| Crystal | Symmetry | Case | Theory | Longitudinal speed of sound in a polycrystal [km/s] | Transverse speed of sound in a polycrystal [km/s] | Elastic Debye temperature [K] | experimental value |
|---|---|---|---|---|---|---|---|
| hawleyite (cadmium monosulfide) | - | - | Stillinger-Weber (force field) | 4.913 | 2.937 | 331.6 | CdS (P63mc): longitudinal speed of sound = 4.5 km/s (single crystal, 300 K, piezoelectrically active mode), transverse speed of sound = 1.8 km/s (300 K); CdS (wurtzite, P63mc): Debye temperature = 219 K (0 K) |
| MnB$_{2}$ (manganese diboride) | P6/mmm, hexagonal | on the lattice of NbB2 | r2SCAN | 5.827 | 3.896 | 604.3 | unstrained MnB2 (P6/mmm): Debye temperature = 630 K (calorimetric, low temperature, acoustic modes only convention, low-temperature heat capacity) |
| rocksalt indium monoarsenide | - | at 1 GPa | MACE-MPA-0 (machine-learned potential) | 3.986 | 2.045 | 239.7 | InAs (F-43m) at ambient pressure: longitudinal speed of sound = 4.35 km/s, transverse speed of sound = 2.35 km/s, Debye temperature = 250 K |
| rock-salt NbC | Fm-3m | - | PET-MAD-S 1.6 (machine-learned potential) | 6.789 | 3.697 | 545.7 | Debye temperature = 637 K (NaCl type, 298 K, diffraction, X-ray Debye-Waller factors) |